DFT results

When substitutional phosphorus on the oxygen site (P(O)) in baddeleyite-type HfO2 (ground-state structure at each charge state q) is calculated with DFT-r2SCAN (remark: not checked against measurements), the relaxation volume (charge +1, Fermi level at the valence band top) is 7.1 Å³, the relaxation volume (charge +1, Fermi level at the conduction band bottom) is 7.9 Å³, the slope of the formation energy with tensile biaxial strain in the (001) plane (charge +1, Fermi level at the valence band top) is -256 meV/% and the slope of the formation energy with tensile strain under uniaxial stress along [100] (charge +1, Fermi level at the valence band top) is -45 meV/%.
When the band of the antisymmetric Hf-N stretch of N bonded to two C and Hf (mixed with the rock of CH3 bonded to N; 2 modes per cell) at the reacting site after the step Ge-H* + Hf(NMe2)4 → Ge-Hf(NMe2)3* + HNMe2 on Ge(100)-(2×1), with one H on each dimer atom (1.3 nm² cell) is calculated with rev-vdW-DF2 (remark: the product may have lower forms), the mean length of the stretching bonds is 2.013 Å.
When Cl_O in a-Ga2O3 (O site, originally CN = 3 with r(O–Ga) = 1.83, 1.91, 1.92 Å, E_C − E_F = 0, w.r.t. ½Cl2 and ½O2) is calculated with DD-PBE0 (remark: a learned potential made the glass; not checked against measurements; one site in one model), the formation energy (charge +1) is 3.74 eV.
We ran DFT-r2SCAN on ruthenium at the asymmetric Σ9 (111)/(-1-15)[1-10] tilt boundary in face-centered cubic copper (areal solute density 1/1.00 nm⁻²) (remark: this method missed its lab check) and found that its segregation energy from a substitutional site in bulk Cu (negative if bound) (most stable site) is -0.15 eV.
When a C atom (bonded to 2 H and 2 C; C-C 1.52 to 1.54 Å) of intact adsorbed BuPO3H2 on dehydrated amorphous SiO2 with strained, exposed Si sites and 1.4 free OH/nm² (at a coverage of 0.69/nm²) is calculated with PBEsol ΔSCF on r2SCAN+rVV10 geometries (remark: not checked against measurements; one small patch, and a learned potential made the glass; the surface is metastable, as it has a lower form; at best metastable, as a reacted form is lower), the core-level C 1s binding-energy shift (relative to C bonded to 2 H and 2 C in gaseous BuPO3H2, 1.52 and 1.53 Å from its heavy neighbours) is 0.51 eV.
We ran DFT-r2SCAN on a Ga atom (bonded to 5 O; 3.87 Å from the defect) at an O vacancy holding two H (charge 0; as two H on metals; the missing O was bonded to 3 In; nearest metals In at 2.1 Å, In at 2.1 Å, In at 2.1 Å, Ga at 3.2 Å and Zn at 3.7 Å) in amorphous indium gallium zinc oxide with an atomic ratio of In:Ga:Zn = 1:2:1 (remark: not checked against measurements; a learned potential made the glass; with the core hole its sign may differ) and found that its initial-state Ga 1s binding-energy shift (relative to its element's mean in the defect-free film) is 0.18 eV and its initial-state Ga 1s binding-energy shift (relative to the same atom without the defect) is -0.08 eV.
We ran DFT-r2SCAN on a Ga atom (bonded to 4 O at 1.83 to 1.91 Å) in amorphous InGaZnO4 (cooled at 3 K/ps) (defect-free, quenched sample 3) (remark: such values missed their lab check; a learned potential made the glass) and found that its quadrupole coupling C_Q of ⁷¹Ga is -10.6 MHz and its field-gradient asymmetry η is 0.89.
We ran r2SCAN-D4//ωB97X-D3(BJ) on the gas-phase dissociative electron attachment e⁻ + ZrCl3(OEt) → ZrCl3 + OEt⁻ (remark: not checked against measurements) and found that its thermochemical threshold energy at 0 K is 3.33 eV.
We ran HSE06 ΔSCF on a Si atom (bonded to 1 H at 1.49 Å, 1 O at 1.62 Å and 2 Si at 2.30 to 2.32 Å; bonded to the added H; 2.6 Å into the Si from the interface) at a regular Si-Si bond with added 2 H (charge 0; 0.6 Å into the Si from the interface) in a stack of SiO2 on Si(001) (model 3) (remark: atoms' shifts narrowly missed their lab check; one small model of the interface; atoms move off their sites; a lower structure may be missing; the frozen core made Si's shifts 12% too large in test molecules) and found that its core-level Si 2p binding-energy shift (relative to the same atom without the defect) is 0.26 eV.
When CHCF2(ads) → CCF2(ads) + H(ads) on the Ir(111) surface is calculated with r2SCAN+rVV10//rev-vdW-DF2 (remark: the same calculation in rev-vdW-DF2 missed its lab check), the activation barrier from the adsorbed reactant is 0.32 eV.
When the aqueous conversion of [TiO(C2H5NO2)(H2O)4]²⁺ (distorted octahedral, singlet, ligand bound by 1 carboxyl O, protonated at amine N) to [Ti(C2H6NO2)(OH)3(H2O)2]²⁺ (octahedral, singlet, ligand bound by 1 carboxyl O, protonated at amine N and carboxyl O) (balanced by liquid water; ligand, in any protonation state: glycinate) is calculated with PBE0-D3(BJ)/SMD//B3LYP-D4 with no outer waters (remark: not checked against measurements), the standard Gibbs energy change at 25 °C is -4.6 kJ/mol.
We ran optB88-vdW//rev-vdW-DF2 on bond cleavage in Ta(NH2)Br5* yielding Ta(NH)Br5* + H* on ε-TaN(10-11) terminated by N atoms (remark: the same calculation in rev-vdW-DF2 missed its lab check; a lower path, on which other bonds change too, may exist; the barrier may be far too high, as the path may not begin at the reactant's lowest pose) and found that its activation barrier from the adsorbed reactant is 0.78 eV.